Simulation summary

When tetragonal LaLuB4C4 [P4/m] is calculated with PBEsol+D3(BJ) (remark: doubtful: it includes the strain energy of another functional's geometry), the mixing energy relative to LuB2C2 and LaB2C2 in the P4/mbm structure is 33.60 meV per atom.